formula	space group	functional	lightness (L*)	CIELAB red-green coordinate a*	yellowness (b*)	chroma in the CIE L*a*b* colour space
In3Lu5	P63/mcm, no. 193	r²SCAN	81	-6	13	14
Ce2HRh6	Fm-3m, no. 225	r²SCAN	74	18	-3	18
B4DyRe	Pbam, no. 55	r²SCAN	72	-1	2	2
AuCuPtTi	I-4m2, no. 119	r²SCAN	80	-2	2	3
BaInNi2	Pmma, no. 51	r²SCAN	78	0.00	1	1
NiRh2Y4	R-3m, no. 166	r²SCAN	75	3	12	12
CrRh2V	P4/mmm, no. 123	r²SCAN	86	0.00	1	1
Rh2Te2Y7	Imm2, no. 44	r²SCAN	68	5	1	6
Al2FeIr	P4/mmm, no. 123	r²SCAN	74	3	6	7
BiPd	P63/mmc, no. 194	r²SCAN	86	1	8	8
Ca3Ag11	Immm	r²SCAN	91	0.00	4	4
BNi4Pr	P6/mmm, no. 191	r²SCAN	82	0.00	5	5